compound, space group, system, theory, remark, result
tetragonal lutetium cobalt germanide (Lu5Co4Ge10), P4/mbm, -, r2SCAN, -, density 9.46 g/cm³; energy above competing phases -21 meV/atom; cohesive energy 4.76 eV/atom; states at Fermi level 0.43 per eV per atom
triclinic CuGe19N40SnZn19, P1, "neutral point defect Va_N, N-rich growth conditions", r2SCAN, -, formation energy 0.52 eV
rhombohedral Hf-Ta-Al compound Hf2Ta4Al7 (0001), R-3m, slab: large, r2SCAN, -, adsorption energy of H by r2SCAN -0.49 eV
trigonal potassium molybdenum oxide (K3MoO5), P3m1, -, r2SCAN+U, -, volume 19.0 Å³/atom
monoclinic ordered Sn0.1Si0.9 (10-3), P21, -, r2SCAN, -, ionization energy 4.85 eV
NaZr2S3, P-3m1, -, r2SCAN, -, density 4.33 g/cm³; energy above competing phases 38 meV/atom; cohesive energy 5.30 eV/atom; states at Fermi level 0.23 per eV per atom
BaInGe4N7, P63mc, -, a fit to the RPA's screening (on r2SCAN's bands), -, inverse range of the screening 1.40 Å⁻¹
monoclinic Y-Sc-Cu-Al compound YSc2Cu6Al3, C2/m, -, r2SCAN, -, net magnetic moment 0.00 μB/atom
rhombohedral cesium lanthanum sulfide (Cs2La2S3), R-3m, -, rev-vdW-DF2, -, exfoliation energy 18.1 meV/Å²
rhombohedral strontium palladium selenide (Sr4PdSe3), R-3m, -, r2SCANh, -, computed band gap 1.51 eV
monoclinic Nd-Er-Pt compound Nd5Er9Pt6, Cm, -, r2SCAN, 4f moments left out, net magnetic moment 0.22 μB/atom
Cu3SCl2, Imm2, -, r2SCAN, -, bulk modulus 58 GPa